Calculated properties

Task: estimate the harmonic transition-state theory on rev-vdW-DF2 result for the reaction cyclo[CH(SiH2)CHCHCHCH]* → cyclo[CH(SiH)CHCHCHCH]* + H* on Si-terminated MnP-type RhSi(011) (axes b < a < c) (remark: this method missed its lab check on barriers).
Answer: log10 of the forward rate constant in s⁻¹ (200 °C) 8.6, log10 of the forward rate constant in s⁻¹ (300 °C) 9.4, log10 of the forward rate constant in s⁻¹ (400 °C) 10.1 and log10 of the backward rate constant in s⁻¹ (300 °C, per site at unit coverages) 10.3

Q: What does harmonic transition-state theory on optB88-vdW//rev-vdW-DF2 give for the dissociation of adsorbed TiBr into adsorbed Ti and Br on Al-terminated Al3Ti(110) (remark: the same calculation in rev-vdW-DF2 missed its lab check on barriers; the program warned about an electronic state; the saddle has no imaginary mode on a rigid slab)?
A: The log10 of the forward rate constant in s⁻¹ (200 °C) is -0.4, the log10 of the forward rate constant in s⁻¹ (300 °C) is 1.9 and the log10 of the forward rate constant in s⁻¹ (400 °C) is 3.5.

Q: What does harmonic transition-state theory on RPBE//rev-vdW-DF2 give for the dissociation of adsorbed NH3 into adsorbed NH2 and H on (CH3)3CN-precovered Mo(110) (2.9 (CH3)3CN per nm²) (in-plane cell area 1.75 nm²)?
A: The log10 of the forward rate constant in s⁻¹ (200 °C) is 6.2, the log10 of the forward rate constant in s⁻¹ (300 °C) is 7.3, the log10 of the forward rate constant in s⁻¹ (400 °C) is 8.1 and the log10 of the backward rate constant in s⁻¹ (300 °C, per site at unit coverages) is -0.9.

Task: estimate the harmonic transition-state theory on r2SCAN+rVV10//rev-vdW-DF2 result for BOC(CH3)(CHC(CH3)(O))* → acac* + B* on the Ni(111) surface (acac: acetylacetonate) (remark: the same calculation in rev-vdW-DF2 missed its lab check on barriers).
Answer: log10 of the forward rate constant in s⁻¹ (200 °C) -4.1, log10 of the forward rate constant in s⁻¹ (300 °C) -1.1, log10 of the forward rate constant in s⁻¹ (400 °C) 1.1 and log10 of the backward rate constant in s⁻¹ (300 °C, per site at unit coverages) 5.9

Task: estimate the harmonic transition-state theory on rev-vdW-DF2 result for CH2OH(a) → CHOH(a) + H(a) on TiN(100)-N/Ti (remark: this method missed its lab check on barriers).
Answer: log10 of the forward rate constant in s⁻¹ (200 °C) -3.5, log10 of the forward rate constant in s⁻¹ (300 °C) -0.8, log10 of the forward rate constant in s⁻¹ (400 °C) 1.2 and log10 of the backward rate constant in s⁻¹ (300 °C, per site at unit coverages) 8.8

Q: What does harmonic transition-state theory on RPBE//rev-vdW-DF2 give for the reaction Ru(acac)2* → Ru(acac)* + acac* on Al-terminated RuAl(100) (acac: acetylacetonate)?
A: The log10 of the forward rate constant in s⁻¹ (200 °C) is 6.4, the log10 of the forward rate constant in s⁻¹ (300 °C) is 7.7, the log10 of the forward rate constant in s⁻¹ (400 °C) is 8.5 and the log10 of the backward rate constant in s⁻¹ (300 °C, per site at unit coverages) is 8.1.

Task: estimate the harmonic transition-state theory on r2SCAN+rVV10//rev-vdW-DF2 result for SiHCl3* → SiHCl2* + Cl* on Ir(111) (remark: the same calculation in rev-vdW-DF2 missed its lab check on barriers; it probably has a faster way to split; the saddle is mainly another motion than the bond's breaking).
Answer: log10 of the forward rate constant in s⁻¹ (200 °C) 7.1, log10 of the forward rate constant in s⁻¹ (300 °C) 7.9, log10 of the forward rate constant in s⁻¹ (400 °C) 8.5, log10 of the backward rate constant in s⁻¹ (300 °C, per site at unit coverages) -5.7 and log10 of the reaction probability per collision from the gas (300 °C) -2.8

Q: What does harmonic transition-state theory on r2SCAN+rVV10//rev-vdW-DF2 give for SiBr2Cl* → SiBr2* + Cl* on C49 TiSi2(021) (Si-terminated, a < c < b setting) (remark: the same calculation in rev-vdW-DF2 missed its lab check on barriers; the saddle has no imaginary mode on a rigid slab; the barrier may be too low, as DFT didn't follow the whole path)?
A: The log10 of the forward rate constant in s⁻¹ (200 °C) is 6.8, the log10 of the forward rate constant in s⁻¹ (300 °C) is 7.8, the log10 of the forward rate constant in s⁻¹ (400 °C) is 8.5 and the log10 of the backward rate constant in s⁻¹ (300 °C, per site at unit coverages) is 1.7.